Computed values

With r2SCAN, we obtain for DyAgSb2 (P4/nmm) a theoretical density of 8.72 g/cc, an E_compound − E_competing phases of -5 meV per atom and a D(EF) of 0.26 per eV per atom.
With r2SCAN, we obtain for U2Al3C4 (P63/mmc) a theoretical density of 8.43 g/cc, an E_compound − E_competing phases of 20 meV per atom, a cohesive energy of 6.10 eV per atom and a D(EF) of 0.74 per eV per atom.
Calculations on InPt₄Sc₂Lu (R3m) with r2SCAN yield a theoretical density of 13.20 g/cc, a cohesive energy of 5.87 eV per atom and a D(EF) of 0.47 per eV per atom.
With r2SCAN, we obtain for VFe2Rh (F-43m) a theoretical density of 8.62 g/cc, an E_compound − E_competing phases of 95 meV per atom, a cohesive energy of 5.00 eV per atom and a D(EF) of 0.87 per eV per atom.
With r2SCAN, we obtain for LiLu5S8 (P-1) a theoretical density of 5.94 g/cc and a cohesive energy of 5.58 eV per atom.
Calculations on FeCrB₂O₆ (R3̄) with PBE yield a theoretical density of 4.16 g/cc, an E_compound − E_competing phases of 22 meV per atom and a cohesive energy of 6.00 eV per atom.
Calculations on LaTeBr (Pnma) with r2SCAN+D4 yield a theoretical density of 6.30 g/cc and an E_compound − E_competing phases of 2 meV per atom.
With r2SCAN, we obtain for ZrLiRbF₆ (Cmcm) a theoretical density of 3.55 g/cc, an E_compound − E_competing phases of 69 meV per atom and a cohesive energy of 5.10 eV per atom.
Calculations on TaCsO₂Br₂ (P6̄2m) with r2SCAN+rVV10 yield a theoretical density of 5.64 g/cc, an E_compound − E_competing phases of 13 meV per atom and a cohesive energy of 5.33 eV per atom.
Calculations on ZnCdTe₂ (I4̄2d) with r2SCAN yield a theoretical density of 5.67 g/cc, an E_compound − E_competing phases of 4 meV per atom and a cohesive energy of 2.33 eV per atom.
With r2SCAN+U, we obtain for K2Ni2F9 (P3m1) a theoretical density of 3.32 g/cc.
With r2SCAN, we obtain for CuMnAs (P6̄2m) a theoretical density of 7.07 g/cc, an E_compound − E_competing phases of 69 meV per atom, a cohesive energy of 3.56 eV per atom and a D(EF) of 0.09 per eV per atom.
With r2SCAN, we obtain for IrNb₆Si (Pm3̄) a theoretical density of 9.59 g/cc, an E_compound − E_competing phases of 61 meV per atom, a cohesive energy of 6.73 eV per atom and a D(EF) of 0.95 per eV per atom.
With r2SCAN, we obtain for Ni4Be2Al3 (I4/mmm) a theoretical density of 5.76 g/cc, an E_compound − E_competing phases of 28 meV per atom, a cohesive energy of 4.65 eV per atom and a D(EF) of 0.38 per eV per atom.
Calculations on Cr₂Ba₂N₅ (I2₁3) with r2SCAN yield a theoretical density of 4.99 g/cc, an E_compound − E_competing phases of 100 meV per atom, a cohesive energy of 4.69 eV per atom and a D(EF) of 0.36 per eV per atom.
With r2SCAN, we obtain for Mo₂Ca₄K₄S₉ (P1̄) a theoretical density of 2.70 g/cc and a cohesive energy of 4.23 eV per atom.